First-principles data

| Crystal | Symmetry | Case | Theory | Remark | Result | experimental value |
|---|---|---|---|---|---|---|
| TiHf₂N₃ | P3̄m1 | (0001) plane strained biaxially by +3% | PBE | - | volume 11.4 Å³ per atom | - |
| Sr2PbO3 | Immm | - | PBE | - | density 6.533 g/cm³; mean distance to the nearest neighbour 2.329 Å; lattice constant a 3.540 Å; lattice constant b 4.417 Å; lattice constant c 13.99 Å; mean distance from the Pb site to its 4 nearest neighbours 2.312 Å | - |
| Al₂GaIn₄P₇ | R3m | - | PBE | - | mean electron effective mass 0.10 electron masses | - |
| ScBa2BiO6 | P4/mmm | P4/mmm order with 67% unlike pairs | LDA | doubtful: it includes the strain energy of another functional's geometry | formation energy -2.81 eV per atom | - |
| Ni₂Na₂CS | P4mm | (001) plane strained biaxially by -2% | PBEsol | - | volume 16.8 Å³ per atom | - |
| merenskyite (PdTe₂) | - | at p = 1.5 GPa | rSCAN | - | density of states within about 0.2 eV of the Fermi level 0.469 states/eV per atom | - |
| Mo₃WS₈ | Imm2 | - | PBE+D3(BJ) | - | hole mass (harmonic mean over directions) 0.699 m_e | - |
| fluorite TiO2 | Fm-3m | at 6 GPa | PBEsol | - | theoretical smallest direct gap 1.797 eV | TiO2 (anatase, I41/amd) at ambient pressure: smallest direct gap = 3.5 eV |
| LiRbS₂ | P3m1 | - | PBE | - | hole mass (harmonic mean over directions) 1.048 m_e | - |
| In4PAs2Sb | Pmm2 | -1.2% biaxial strain in the (001) plane | GFN1-xTB (tight binding) | - | volume 28.8 Å³ per atom | - |
| CuKF₂ | P4/mmm | - | PBE | - | theoretical band gap 0.00 eV | - |
| Al₄Se₃S | P3m1 | - | SevenNet-0+D3(BJ) (machine-learned potential) | - | shear modulus (Hill average) 12.75 GPa; Young's modulus (Hill average) 32.43 GPa; elastic constant C11 69.10 GPa; elastic constant C12 24.44 GPa; elastic constant C13 3.49 GPa; elastic constant C33 33.75 GPa | - |
| CdF₂ | - | 2D sheet, +1% equibiaxial in-plane strain | PBE | - | mean distance to the nearest neighbour 2.287 Å; height between the outermost atoms 1.942 Å; shortest distance from Cd to its first shell of neighbours 2.287 Å; longest distance from Cd to its first shell of neighbours 2.287 Å | - |
| Fe2Ni | I4/mmm | - | PBEsol | - | density of states within about 0.2 eV of the Fermi level 0.795 states/eV per atom; mean Fermi velocity 3.576 10⁵ m/s; spin polarisation near the Fermi level -12.47 %; largest spin moment on one atom 2.374 μB | - |
| AlGaScN₃ | P3m1 | - | GW (G0W0@LDA) | - | theoretical band gap 2.61 eV | - |
| Fe₃GaO₆ | R3 | - | PBEsol | - | volume 9.7 Å³ per atom | - |